First-principles data

Q: What does DFT (PBEsol) give for Ni2Si (Pnma) (+1.5% biaxial strain in the (001) plane)?
A: The largest Si–ligand distance in the first coordination shell is 2.722 angstrom and the lattice strain Δd/d$_{0}$ of the (001) planes is -1.299 %.

Q: What does r2SCAN meta-GGA give for Pt$_{5}$PdGe$_{2}$Si (Amm2, orthorhombic) (under 6 GPa)?
A: The largest Si–ligand distance in the first coordination shell is 2.538 angstrom and the volume change is -2.693 %.

Q: What does DFT (PBEsol) give for orthorhombic tridymite (SiO$_{2}$) (C222$_{1}$, orthorhombic) (+3% [010] uniaxial strain)?
A: The largest Si–ligand distance in the first coordination shell is 1.621 angstrom and the strain averaged over the two transverse directions is -0.619 %.

Q: What does DFT (PBE) give for MoCr$_{2}$Si$_{6}$ (C222, orthorhombic) (biaxial ε$_{∥}$ = -1.6%, (001) plane)?
A: The largest Si–ligand distance in the first coordination shell is 2.603 angstrom and the lattice strain Δd/d$_{0}$ of the (001) planes is 0.897 %.

Task: estimate the rVV10 result for ZnSiSe3 (Cm) (at 2 GPa).
Answer: largest Si–ligand distance in the first coordination shell 2.527 angstrom and volume change -6.533 %

Task: estimate the DFT (PBE) result for GeSi$_{2}$N$_{4}$ (Pm, monoclinic) (-2% [001] uniaxial strain).
Answer: largest Si–ligand distance in the first coordination shell 1.781 angstrom and strain averaged over the two transverse directions 0.554 %

Q: What does DFT (PBE) give for YbScSi$_{2}$ (Amm2, orthorhombic) (biaxial ε$_{∥}$ = +0.75%, (100) plane)?
A: The largest Si–ligand distance in the first coordination shell is 2.427 angstrom and the lattice strain Δd/d$_{0}$ of the (100) planes is -0.334 %.

Q: What does DFT (PBE) give for Al$_{2}$GeSiO$_{7}$ (Cm, monoclinic) (biaxial ε$_{∥}$ = -0.5%, (001) plane)?
A: The largest Si–ligand distance in the first coordination shell is 1.703 angstrom and the lattice strain Δd/d$_{0}$ of the (001) planes is 0.390 %.

Q: What does DFT (PBE) give for alpha-ZrSi (biaxial ε$_{∥}$ = -1.5%, (010) plane)?
A: The largest Si–ligand distance in the first coordination shell is 2.883 angstrom and the lattice strain Δd/d$_{0}$ of the (010) planes is 1.153 %.

Task: estimate the DFT (PBEsol) result for SnSi$_{5}$C$_{2}$Ge$_{4}$ (Pm, monoclinic) (biaxial ε$_{∥}$ = -1%, (001) plane).
Answer: largest Si–ligand distance in the first coordination shell 2.501 angstrom and lattice strain Δd/d$_{0}$ of the (001) planes 0.754 %

Task: estimate the DFT (PBE) result for Ta$_{2}$WMoSi$_{8}$ (Cmm2, orthorhombic) (biaxial ε$_{∥}$ = -1%, (100) plane).
Answer: largest Si–ligand distance in the first coordination shell 2.674 angstrom and lattice strain Δd/d$_{0}$ of the (100) planes 0.312 %

Q: What does DFT (PBEsol) give for PdNiSi$_{2}$ (Pmn2$_{1}$, orthorhombic) (+2.4% [010] uniaxial strain)?
A: The largest Si–ligand distance in the first coordination shell is 2.697 angstrom and the strain averaged over the two transverse directions is -0.949 %.

Task: estimate the DFT (PBE) result for CrB-type YSi (biaxial ε$_{∥}$ = -1.2%, (100) plane).
Answer: largest Si–ligand distance in the first coordination shell 2.478 angstrom and lattice strain Δd/d$_{0}$ of the (100) planes 0.784 %

Q: What does DFT (PBEsol) give for Ru$_{2}$CoNiSi$_{8}$ (Cm, monoclinic) (+1% [010] uniaxial strain)?
A: The largest Si–ligand distance in the first coordination shell is 2.834 angstrom and the strain averaged over the two transverse directions is -0.336 %.

Task: estimate the DFT (PBE) result for HfTiSi$_{4}$ (F222, orthorhombic) (-1% [001] uniaxial strain).
Answer: largest Si–ligand distance in the first coordination shell 3.294 angstrom and strain averaged over the two transverse directions 0.160 %

Task: estimate the r2SCAN meta-GGA result for SnGeSi$_{4}$ (Cm, monoclinic) (+1.6% [100] uniaxial strain).
Answer: largest Si–ligand distance in the first coordination shell 2.621 angstrom and strain averaged over the two transverse directions -0.286 %